Relaxed structures from a DFT study of interstitial Cu at the P core of the 90° Shockley partial in InP (F-43m)

They can include metastable forms and reference structures, such as a clean host or a free molecule. Learned potentials proposed many of the starting structures, and made any amorphous part.

The defect in the dipole's cell (CuIn288P288, charge -2, net moment 1 μB), relaxed in r2SCAN:
577
Lattice="20.4103 -20.5032 0.021 22.9027 20.5032 -0.0398 0 0 16.707" pbc="T T T"
P 16.283 -14.096 0.012
In 18.699 -13.245 0.011
P 11.415 -10.687 0.019
P 18.673 -10.683 0.006
P 21.127 -7.271 0.004
P 28.291 -7.28 -0.003
In 8.954 -6.373 0.013
In 23.536 -6.405 0.001
In 30.694 -6.446 0.012
P 30.738 -3.904 0
P 37.697 -3.911 0.006
P 8.856 -3.817 0.014
P 23.661 -3.848 0.003
In 3.973 -2.98 0.003
In 18.922 -2.995 -0.003
In 26.067 -2.969 -0.005
P 26.445 -0.426 -0.01
P 39.817 -0.45 -0.01
In 1.13 0.425 -0.002
In 8.193 0.406 0.033
In 37.421 0.39 0.007
P 36.887 2.934 0.005
P 22.069 2.984 -0.012
P 29.345 2.983 -0.007
In 39.289 3.844 -0.018
In 17.379 3.897 -0.009
In 24.491 3.855 -0.011
P 31.877 6.328 0.02
P 17.446 6.439 -0.005
P 24.601 6.414 -0.011
In 34.301 7.223 -0.009
In 19.835 7.284 -0.013
In 27.023 7.263 -0.005
P 19.845 9.834 -0.012
P 27.055 9.825 -0.013
In 15.046 10.636 0.013
In 22.24 10.694 -0.02
In 29.478 10.675 -0.003
P 22.189 13.249 -0.029
P 29.445 13.24 -0.021
In 17.39 14.052 -0.011
In 24.591 14.104 -0.029
In 19.644 17.498 -0.022
P 3.556 -0.442 0.065
In 31.857 3.728 0.074
P 15.011 13.177 0.055
In 33.123 -3.055 0.167
In 14.538 0.594 0.195
P 33.857 -0.648 0.743
In 12.052 0.597 1.463
P 12.751 -3.726 1.929
P 35.981 -0.545 1.881
In 12.672 -6.305 2.029
P 29.954 -0.49 2.036
P 11.425 3.04 2.014
In 6.759 3.897 2.032
In 13.787 3.944 2.044
In 9.07 7.285 2.028
In 23.245 17.505 2.05
P 17.637 -17.512 2.1
In 20.039 -16.651 2.101
P 19.92 -14.095 2.096
P 27.088 -14.06 2.066
In 15.025 -13.281 2.102
In 22.324 -13.243 2.093
P 15.034 -10.696 2.094
P 22.288 -10.686 2.089
P 29.455 -10.679 2.074
In 31.867 -9.892 2.08
In 10.216 -9.773 2.11
In 17.46 -9.833 2.096
In 24.687 -9.821 2.088
P 31.855 -7.361 2.081
P 17.511 -7.265 2.101
P 24.717 -7.268 2.086
P 10.232 -7.184 2.1
In 19.936 -6.412 2.095
In 27.119 -6.42 2.081
P 20.079 -3.853 2.103
P 27.208 -3.867 2.077
P 5.232 -3.818 2.103
In 22.501 -2.975 2.091
In 29.608 -3.035 2.078
In 36.516 -3.037 2.091
In 7.653 -2.916 2.14
In 15.276 -2.935 2.059
P 15.896 -0.448 2.115
P 22.86 -0.43 2.095
In 4.8 0.43 2.132
In 18.267 0.418 2.106
In 40.935 0.445 2.078
In 25.277 0.456 2.063
P 4.397 2.976 2.073
P 18.506 2.974 2.078
P 25.687 2.997 2.082
In 35.559 3.691 2.09
In 28.148 3.842 2.093
In 20.899 3.85 2.081
P 35.506 6.302 2.071
P 21.007 6.408 2.077
P 28.234 6.408 2.088
P 13.842 6.477 2.074
In 30.681 7.224 2.111
In 16.249 7.262 2.082
In 23.408 7.278 2.077
P 16.252 9.804 2.093
P 23.44 9.838 2.072
P 30.707 9.812 2.085
In 18.64 10.666 2.078
In 25.85 10.699 2.073
P 18.596 13.213 2.074
P 25.817 13.259 2.064
In 20.981 14.083 2.066
In 28.233 14.125 2.069
P 20.865 16.633 2.053
P 22.918 20.054 2.06
In 34.233 -6.502 2.181
P 33.034 2.856 2.208
P 34.169 -3.973 2.294
P 7.253 -0.377 2.253
In 32.319 0.368 2.501
P 12.313 -0.423 3.852
In 37.263 0.418 3.943
P 30.64 -4.067 4.148
In 11.643 -2.888 4.088
P 39.729 -0.438 4.122
In 28.815 0.42 4.091
P 14.92 2.97 4.117
P 7.877 3.105 4.144
In 39.301 3.841 4.141
In 10.268 3.941 4.114
P 10.261 6.482 4.119
P 24.458 16.644 4.144
In 19.674 17.524 4.134
P 21.239 -17.519 4.189
In 23.635 -16.66 4.188
P 16.289 -14.099 4.183
P 23.514 -14.105 4.181
In 18.705 -13.246 4.182
In 25.908 -13.248 4.173
P 11.42 -10.684 4.192
P 18.682 -10.685 4.179
P 25.86 -10.697 4.173
In 28.257 -9.866 4.165
In 13.833 -9.776 4.172
In 21.095 -9.831 4.178
P 21.141 -7.273 4.176
P 28.252 -7.328 4.17
P 13.858 -7.189 4.152
In 30.667 -6.584 4.17
In 16.307 -6.372 4.185
In 23.547 -6.402 4.173
In 9.033 -6.241 4.191
P 37.73 -3.893 4.161
P 16.421 -3.808 4.194
P 23.679 -3.847 4.173
P 9.069 -3.634 4.199
In 3.954 -2.993 4.186
In 18.886 -2.972 4.187
In 26.087 -2.982 4.166
P 3.577 -0.448 4.184
P 19.319 -0.438 4.249
P 26.416 -0.434 4.158
In 1.179 0.435 4.17
In 14.708 0.398 4.191
In 21.737 0.442 4.208
P 29.349 2.948 4.189
P 22.073 2.99 4.173
P 36.884 2.966 4.159
In 17.312 3.823 4.157
In 24.492 3.867 4.165
P 31.879 6.338 4.221
P 17.413 6.379 4.165
P 24.61 6.429 4.166
In 19.806 7.248 4.164
In 34.309 7.227 4.157
In 12.659 7.292 4.164
In 27.03 7.292 4.168
P 12.648 9.829 4.167
P 19.834 9.802 4.161
P 27.078 9.86 4.162
In 15.058 10.621 4.185
In 22.229 10.675 4.162
In 29.504 10.732 4.162
P 15.04 13.156 4.213
P 22.187 13.23 4.154
P 29.512 13.314 4.152
In 17.404 14.063 4.161
In 24.585 14.091 4.153
In 31.86 3.746 4.289
In 32.944 -3.125 4.381
In 8.367 0.589 4.384
P 32.263 -0.637 5.023
In 10.849 0.589 5.655
P 30.218 -0.625 5.964
P 36.238 -0.482 6.063
In 29.607 -3.115 6.228
In 36.536 -3.03 6.23
In 40.916 0.438 6.197
P 11.433 3.038 6.177
In 13.823 3.859 6.222
In 28.126 3.857 6.244
P 13.837 6.414 6.236
In 9.072 7.283 6.22
In 18.641 10.651 6.248
P 18.606 13.198 6.237
P 25.808 13.244 6.243
In 20.985 14.09 6.241
In 28.223 14.101 6.238
P 20.866 16.643 6.225
In 23.248 17.519 6.234
P 22.933 20.072 6.228
P 17.623 -17.516 6.275
In 20.032 -16.658 6.278
P 19.914 -14.099 6.274
P 27.088 -14.063 6.276
In 15.076 -13.226 6.269
In 22.32 -13.247 6.271
P 15.056 -10.657 6.257
P 22.285 -10.688 6.268
P 29.457 -10.675 6.258
In 31.863 -9.867 6.28
In 10.218 -9.77 6.277
In 17.482 -9.817 6.266
In 24.684 -9.823 6.259
P 17.531 -7.257 6.258
P 24.716 -7.27 6.263
P 31.854 -7.329 6.285
P 10.231 -7.182 6.277
In 34.254 -6.526 6.314
In 19.956 -6.406 6.264
In 27.121 -6.438 6.262
In 12.67 -6.305 6.264
P 20.102 -3.851 6.26
P 27.204 -3.885 6.26
P 5.212 -3.849 6.267
P 12.737 -3.721 6.27
In 22.527 -2.976 6.266
In 7.62 -2.925 6.268
In 15.239 -2.917 6.304
P 7.007 -0.436 6.32
P 22.928 -0.436 6.273
In 4.643 0.426 6.31
In 18.09 0.432 6.319
In 25.336 0.461 6.266
P 4.388 2.983 6.265
P 18.477 2.974 6.256
P 25.681 3.007 6.257
In 20.882 3.845 6.254
In 35.659 3.844 6.26
In 6.76 3.89 6.261
P 20.997 6.405 6.256
P 28.229 6.42 6.257
P 35.561 6.409 6.25
In 16.236 7.235 6.254
In 23.401 7.272 6.253
In 30.664 7.268 6.277
P 16.254 9.778 6.262
P 23.435 9.83 6.252
P 30.7 9.843 6.256
In 25.846 10.686 6.251
P 34.218 -3.989 6.377
P 15.635 -0.378 6.421
P 33.239 2.93 6.371
In 33.927 0.441 6.641
P 10.58 -0.439 8.03
In 37.393 0.394 8.136
In 29.127 0.432 8.217
In 25.9 -13.195 8.348
P 25.879 -10.647 8.349
In 28.284 -9.808 8.343
P 13.894 -7.233 8.328
P 37.718 -3.933 8.308
P 16.479 -3.846 8.346
In 11.271 -2.907 8.263
P 19.344 -0.454 8.345
P 39.786 -0.452 8.293
P 26.629 -0.427 8.268
In 21.745 0.443 8.336
P 36.891 2.932 8.333
P 7.936 2.981 8.327
P 22.066 2.991 8.344
P 29.392 2.981 8.3
P 15 3.106 8.335
In 39.299 3.846 8.329
In 10.295 3.896 8.277
In 17.375 3.902 8.348
In 24.487 3.867 8.344
P 10.257 6.443 8.301
P 17.442 6.443 8.35
P 24.598 6.423 8.345
In 12.657 7.255 8.323
In 19.831 7.288 8.346
In 34.31 7.251 8.339
P 12.648 9.796 8.336
P 19.842 9.838 8.347
P 27.055 9.827 8.344
In 15.056 10.599 8.349
In 22.239 10.695 8.341
P 22.19 13.25 8.337
P 29.444 13.243 8.337
In 17.406 14.027 8.321
In 24.593 14.104 8.334
P 24.471 16.658 8.326
In 19.658 17.494 8.311
P 21.23 -17.52 8.372
In 23.622 -16.655 8.371
P 16.286 -14.093 8.364
P 23.518 -14.095 8.361
In 18.703 -13.241 8.364
P 11.418 -10.666 8.372
P 18.68 -10.677 8.36
In 13.844 -9.804 8.352
In 21.095 -9.823 8.358
P 21.144 -7.262 8.357
P 28.312 -7.256 8.352
In 8.954 -6.371 8.37
In 16.334 -6.4 8.351
In 23.555 -6.395 8.355
In 30.718 -6.421 8.367
P 30.793 -3.859 8.353
P 8.856 -3.816 8.372
P 23.704 -3.835 8.353
In 3.977 -2.982 8.367
In 18.923 -2.989 8.352
In 26.119 -2.958 8.35
P 3.57 -0.442 8.439
In 1.151 0.43 8.39
In 8.194 0.406 8.393
In 31.875 3.795 8.392
P 31.882 6.374 8.356
In 27.023 7.264 8.351
In 29.476 10.679 8.353
P 15.034 13.133 8.368
In 33.218 -3.109 8.532
In 14.533 0.596 8.554
P 33.987 -0.641 9.018
In 12.05 0.597 9.822
P 36.008 -0.645 10.012
P 12.752 -3.724 10.283
P 27.086 -14.057 10.421
In 22.321 -13.24 10.448
P 15.038 -10.693 10.446
P 22.293 -10.682 10.443
P 29.448 -10.677 10.428
In 31.854 -9.885 10.44
In 17.463 -9.83 10.449
In 24.693 -9.813 10.443
P 31.839 -7.351 10.448
P 24.734 -7.258 10.441
In 19.943 -6.408 10.446
In 27.137 -6.402 10.44
In 12.673 -6.303 10.384
P 20.093 -3.848 10.449
P 27.258 -3.846 10.436
In 36.524 -3.15 10.405
In 22.52 -2.969 10.433
In 15.276 -2.933 10.413
P 30.046 -0.459 10.396
P 22.923 -0.428 10.41
In 25.369 0.444 10.35
In 40.849 0.436 10.424
P 4.4 2.977 10.432
P 11.424 3.04 10.369
P 18.505 2.98 10.434
P 25.708 2.992 10.413
In 35.537 3.706 10.408
In 28.174 3.812 10.426
In 6.76 3.9 10.389
In 13.786 3.943 10.4
In 20.898 3.856 10.438
P 35.51 6.313 10.412
P 21.004 6.414 10.435
P 28.246 6.386 10.428
P 13.842 6.476 10.43
In 9.068 7.287 10.383
In 16.249 7.262 10.44
In 23.407 7.28 10.437
P 23.439 9.839 10.432
P 30.709 9.813 10.439
In 18.635 10.672 10.436
In 25.85 10.696 10.432
P 18.584 13.221 10.434
P 25.817 13.257 10.426
In 20.97 14.091 10.424
In 28.233 14.122 10.43
P 20.842 16.644 10.413
In 23.227 17.511 10.408
P 22.854 20.058 10.413
P 17.627 -17.514 10.452
In 20.033 -16.653 10.458
P 19.916 -14.096 10.451
In 15.028 -13.276 10.452
In 10.217 -9.771 10.468
P 17.517 -7.262 10.453
P 10.233 -7.183 10.456
In 34.253 -6.615 10.498
P 5.233 -3.821 10.466
In 29.668 -3.008 10.455
In 7.653 -2.918 10.499
P 15.896 -0.446 10.469
In 4.806 0.432 10.501
In 18.266 0.424 10.461
P 33.023 2.916 10.507
In 30.684 7.226 10.467
P 16.249 9.804 10.451
P 34.214 -4.111 10.599
P 7.257 -0.377 10.614
In 32.426 0.415 10.734
P 12.316 -0.423 12.209
In 11.644 -2.889 12.443
P 39.542 -0.436 12.422
In 36.986 0.369 12.356
P 21.235 -17.52 12.542
In 23.632 -16.658 12.542
P 16.268 -14.127 12.535
P 23.515 -14.102 12.535
In 18.686 -13.263 12.536
In 25.909 -13.239 12.527
P 11.422 -10.693 12.545
P 18.674 -10.699 12.532
P 25.869 -10.686 12.528
In 13.833 -9.779 12.526
In 21.087 -9.839 12.53
In 28.267 -9.84 12.521
P 21.137 -7.279 12.527
P 28.277 -7.297 12.529
P 13.86 -7.192 12.505
In 30.683 -6.487 12.537
In 16.309 -6.372 12.536
In 23.543 -6.404 12.524
In 9.034 -6.245 12.548
P 23.681 -3.85 12.516
P 37.684 -3.883 12.545
P 16.425 -3.808 12.543
In 3.943 -2.992 12.541
In 18.892 -2.971 12.53
In 26.091 -2.98 12.517
P 3.548 -0.448 12.534
P 26.42 -0.436 12.475
In 1.14 0.429 12.519
In 14.711 0.398 12.546
In 21.77 0.434 12.527
In 28.841 0.413 12.492
P 29.354 2.947 12.539
P 36.821 2.938 12.487
P 14.922 2.97 12.472
P 22.086 2.985 12.516
P 7.879 3.106 12.498
In 17.312 3.829 12.514
In 39.259 3.805 12.487
In 10.268 3.943 12.469
In 24.509 3.851 12.509
P 17.411 6.386 12.527
P 24.619 6.416 12.514
P 10.26 6.483 12.472
In 34.311 7.215 12.513
In 12.657 7.294 12.518
In 19.804 7.254 12.522
In 27.041 7.273 12.514
P 12.645 9.829 12.519
P 19.827 9.81 12.521
P 27.084 9.844 12.512
In 22.223 10.68 12.518
In 29.507 10.722 12.521
P 22.175 13.236 12.512
P 29.515 13.305 12.509
In 17.384 14.069 12.524
In 24.576 14.093 12.508
P 24.444 16.648 12.499
In 19.624 17.536 12.484
P 30.71 -3.954 12.554
P 9.071 -3.638 12.555
P 33.642 -0.636 12.648
P 19.342 -0.439 12.587
In 31.861 3.733 12.638
P 31.882 6.329 12.572
In 15.058 10.614 12.55
P 15.028 13.144 12.585
In 33.091 -3.109 12.657
In 8.373 0.59 12.741
Cu 31.819 -0.538 13.812
In 10.853 0.591 14.01
In 40.796 0.418 14.516
P 11.436 3.04 14.531
P 17.593 -17.526 14.62
In 20.008 -16.673 14.624
P 19.9 -14.113 14.626
P 27.087 -14.063 14.628
In 22.307 -13.259 14.623
In 15.065 -13.242 14.624
P 15.05 -10.67 14.61
P 22.273 -10.701 14.622
P 29.455 -10.674 14.61
In 31.857 -9.857 14.627
In 10.219 -9.782 14.632
In 17.475 -9.826 14.618
In 24.672 -9.837 14.612
P 17.525 -7.265 14.61
P 24.693 -7.288 14.617
P 31.848 -7.322 14.634
P 10.233 -7.191 14.631
In 27.095 -6.456 14.617
In 19.949 -6.412 14.614
In 12.671 -6.309 14.617
P 5.211 -3.851 14.615
P 20.094 -3.858 14.607
P 27.155 -3.918 14.619
P 12.74 -3.724 14.623
In 29.535 -3.074 14.625
In 22.518 -2.984 14.607
In 36.506 -3.006 14.645
In 7.619 -2.925 14.618
P 29.821 -0.576 14.595
P 36.288 -0.456 14.643
P 22.917 -0.444 14.611
In 25.326 0.449 14.592
P 4.388 2.983 14.615
P 18.483 2.971 14.606
P 25.688 2.996 14.607
In 20.891 3.837 14.6
In 28.135 3.848 14.606
In 35.626 3.806 14.629
In 6.759 3.891 14.613
In 13.825 3.861 14.575
P 13.838 6.416 14.587
P 21.002 6.398 14.605
P 28.233 6.412 14.612
P 35.555 6.38 14.606
In 16.235 7.246 14.616
In 30.673 7.244 14.641
In 9.07 7.285 14.571
In 23.408 7.263 14.6
P 16.247 9.791 14.637
P 23.437 9.823 14.6
P 30.705 9.824 14.614
In 18.633 10.664 14.608
In 25.848 10.679 14.599
P 18.586 13.214 14.605
P 25.808 13.238 14.591
In 20.966 14.102 14.594
In 28.222 14.099 14.589
P 20.832 16.658 14.575
In 23.219 17.525 14.581
P 22.85 20.074 14.556
In 34.244 -6.509 14.688
In 15.244 -2.918 14.655
P 7.004 -0.437 14.668
In 4.638 0.424 14.651
In 18.107 0.427 14.661
P 33.205 2.91 14.733
P 34.195 -3.985 14.759
P 15.647 -0.38 14.771
In 33.881 0.416 15.093
P 10.58 -0.44 16.381
In 11.273 -2.909 16.614
In 10.296 3.899 16.629
P 21.221 -17.524 16.714
In 23.615 -16.662 16.718
P 23.512 -14.103 16.711
In 25.895 -13.205 16.701
P 25.87 -10.659 16.702
In 13.839 -9.815 16.706
In 21.087 -9.83 16.71
In 28.274 -9.825 16.698
P 13.891 -7.242 16.681
In 16.33 -6.405 16.704
P 16.477 -3.851 16.699
P 19.345 -0.461 16.697
In 21.747 0.436 16.684
In 28.873 0.462 16.671
P 7.937 2.982 16.677
P 15.003 3.105 16.687
P 10.258 6.445 16.652
In 12.659 7.259 16.672
P 12.65 9.798 16.679
P 24.467 16.659 16.662
